Calculated properties

| compound | space group | case | functional | result |
|---|---|---|---|---|
| orthorhombic Sb2Se3 | - | two-dimensional structure, 2-layer slab | LDA | cleavage energy 0.4 J/m^2 |
| MgCuPI | Pmm2 | - | PBEsol | lattice parameter along the a axis 3.654 Å; unit-cell edge length b 4.281 Å; unit cell dimension c 6.401 Å |
| BaIr2As2 | I4/mmm | (100) face, thickness t = 4.0 Å | HISS+SOC | density of states N(E) averaged over approximately EF ± 0.2 eV 0.724 states/eV per atom |
| 3R-YCuO2 | - | gold-for-copper substitution, 1 out of 7 | PBEsol | ΔE_sub 0.6 eV |